Task: estimate the r2SCAN result for an In atom (bonded to 4 O and 1 H; to 5 O without the defect; 1.97 Å from the defect) at an O vacancy holding one H (charge -1; as H on metal; the missing O was bonded to 3 In and 1 Zn; nearest metals In at 2.0 Å, Zn at 2.2 Å, In at 2.3 Å, In at 2.3 Å and Ga at 3.0 Å) in a-In–Ga–Zn–O with cation ratio In:Ga:Zn = 3:1:1 (remark: not checked against measurements; a learned potential made the glass; it may ionize in a larger cell; metals trap two of the electrons, and in HSE06 such forms are almost never as stable as charge +1; includes a lasting rearrangement of the glass; without the cell's charged background, about 0.2 eV higher per unit of positive charge; with the core hole its sign may differ).
Answer: initial-state In 1s core-level shift (CLS) from the mean In binding energy in the defect-free film 0.17 eV and defect-induced initial-state shift in the In 1s binding energy of the same atom 0.44 eV

Q: What does r2SCAN give for an In atom (bonded to 6 O; to 5 O without the defect; 2.78 Å from the defect) at interstitial H (charge +1; as a hydroxyl; nearest metals Ga at 2.5 Å, Ga at 2.6 Å, In at 2.8 Å, Ga at 2.8 Å and Ga at 2.8 Å) in amorphous InGaO_x (In/Ga = 1/5) (remark: not checked against measurements; a learned potential made the glass; includes a lasting rearrangement of the glass; without the cell's charged background, about 0.2 eV higher per unit of positive charge; with the core hole its sign may differ)?
A: The initial-state In 1s core-level shift (CLS) from the mean In binding energy in the defect-free film is 0.03 eV and the defect-induced initial-state shift in the In 1s binding energy of the same atom is -0.16 eV.

Q: What does r2SCAN give for an In atom (bonded to 6 O; 2.51 Å from the defect) at interstitial H (charge +1; as a hydroxyl; nearest metals In at 2.5 Å, In at 2.5 Å, In at 2.6 Å, In at 2.9 Å and Ga at 3.0 Å) in amorphous InGaO_x (In/Ga = 2/1) (remark: not checked against measurements; a learned potential made the glass; without the cell's charged background, about 0.2 eV higher per unit of positive charge; with the core hole its sign may differ)?
A: The initial-state In 1s core-level shift (CLS) from the mean In binding energy in the defect-free film is 0.05 eV and the defect-induced initial-state shift in the In 1s binding energy of the same atom is 0.12 eV.

Task: estimate the r2SCAN result for an In atom (bonded to 5 O; 3.23 Å from the defect) at two interstitial H from a split H2 (charge 0; as one H on metal and a hydroxyl; the metals nearest to either H are In at 1.8 Å, Zn at 2.3 Å, In at 2.6 Å, In at 2.8 Å and In at 3.2 Å) in amorphous InZnO_x (In/Zn = 5/1) (remark: not checked against measurements; a learned potential made the glass; with the core hole its sign may differ).
Answer: initial-state In 1s core-level shift (CLS) from the mean In binding energy in the defect-free film -0.04 eV and defect-induced initial-state shift in the In 1s binding energy of the same atom 0.02 eV